Computed values

HSE06 on r2SCAN geometries gives an O atom (bonded to 3 In and 1 Ga at 1.95 to 2.27 Å) in amorphous In-Ga-Zn-O (In:Ga:Zn = 3:1:2) (defect-free quenched configuration #7) (remark: such values missed their lab check; a learned potential made the glass) a ¹⁷O quadrupole coupling constant (C_Q) of 3.43 MHz.